Calculated properties

| Compound | Case | Theory | Remark | ΔEB(O 1s, initial state) with respect to the pristine-film O average [eV] | ΔEB(O 1s, initial state) with respect to the same site in the defect-free cell [eV] |
|---|---|---|---|---|---|
| InGaZnO4 in the amorphous phase | O atom (bonded to 4 In; 2.74 Å from the defect) at an O vacancy holding one H (charge -1; as H on metal; the missing O was bonded to 1 In, 1 Ga and 1 Zn; nearest metals In at 1.8 Å, Zn at 1.9 Å, Ga at 2.1 Å, In at 2.7 Å and In at 3.5 Å) | r²SCAN | not checked against measurements; a learned potential made the glass; it may ionize in a larger cell; metals trap two of the electrons, and in HSE06 such forms are almost never as stable as charge +1; without the cell's charged background, about 0.2 eV higher per unit of positive charge; with the core hole its sign may differ | 0.00 | -0.42 |